Calculated properties

With r2SCAN+rVV10, we obtain for trigonal Re₂MoSe₂Te₄ (space group No. 156) (remark: doubtful: it includes the strain energy of another functional's geometry) a formation energy of -0.05 eV/atom.
With HSE, we obtain for cubic MnIrCoGe (space group No. 216) a formation energy of -0.47 eV/atom.
Calculations on tetragonal AgPd₅AlGa (space group No. 107) with AM05 (remark: doubtful: it includes the strain energy of another functional's geometry) yield a formation energy of -0.51 eV/atom.
With MS-B86bl, we obtain for monoclinic Sn₅Ge₆C (space group No. 6) (remark: doubtful: it includes the strain energy of another functional's geometry) a formation energy of 0.32 eV/atom.
Calculations on triclinic Zr₆RuO (space group No. 2) with MACE-MPA-0 (machine-learned potential) yield a formation energy of -0.81 eV/atom.
Calculations on orthorhombic IrAlO₄ (space group No. 47) (Pmmm atomic arrangement with 50% mixed pairs) with GGA-PBEsol yield a formation energy of -1.72 eV/atom.
Calculations on orthorhombic PtRuNi₂Al₄ (space group No. 38) with MACE-MPA-0 (machine-learned potential) yield a formation energy of -0.76 eV/atom.
With rVV10, we obtain for rhombohedral arsenious oxide (space group No. 160) (remark: doubtful: it relaxed to a cell whose proportions differ from the given one's by over 8%) a formation energy of -1.22 eV/atom. Experimentally, As2O3 (phase not stated) has a formation enthalpy of -657 kJ/mol (298 K).
With LDA, we obtain for orthorhombic Pb₅STe₄ (space group No. 44) (remark: doubtful: it includes the strain energy of another functional's geometry) a formation energy of -0.41 eV/atom.
Calculations on trigonal Rb₂Li₄UO₆ (space group No. 164) with GAM yield a formation energy of -1.87 eV/atom.
Calculations on cubic Tl₂WBr₆ (space group No. 225) with vdW-DF3-opt1 yield a formation energy of -0.86 eV/atom.
Calculations on monoclinic K₂AuAgTe₂ (space group No. 12) with PET-OMat-S (machine-learned potential) yield a formation energy of -0.65 eV/atom.